Computed values

| formula | system | theory | remark | result |
|---|---|---|---|---|
| O vacancy with added N near the amorphous Al2O3/amorphous InGa3Zn2O8 interface | 0.4 Å into the a-Al2O3 from interface 2 | r²SCAN | one site in one model; includes a wider rearrangement of the stack; an unsure charge correction; the same calculation in HSE06 missed its lab check | transition level above valence band of amorphous InGa3Zn2O8 (+4/+3) 0.89 eV; transition level above valence band of amorphous InGa3Zn2O8 (+4/+2) 0.87 eV |
| interstitial hydrogen near the interface between amorphous HfO2 and the underlying amorphous InGa3Zn2O8 | within amorphous InGa3Zn2O8, 3.3 Å off interface 2, attached to 1 O in charge state q = +1, to 1 O in charge state q = -1 | HISS | one site in one model; one charge is only metastable; includes a wider rearrangement of the stack; the H stays a proton, with its electrons on the stack's own atoms; not converged with the cell's size; a charge may be bound only by the small cell; its depth differs with its charge; the same calculation in HSE06 missed its lab check | transition level above valence band of amorphous InGa3Zn2O8 (+1/0) 5.19 eV |